Simulation summary

An Al vacancy next to Ge substituting for Al (V(Al)–Ge(Al)) in AlN (charge 0, spin 1, about C1 symmetry, nucleus: N with 3 Al at 1.87 Å, 3.47 Å from the atom with the most spin) was studied in r2SCAN on HSE06 geometries (remark: in a test radical the isotropic part was over 25% off the all-electron value), where its isotropic ¹⁴N hyperfine coupling a equals 23.6 MHz and its axial ¹⁴N hyperfine coupling b (A∥ = a + 2b) equals 16.9 MHz.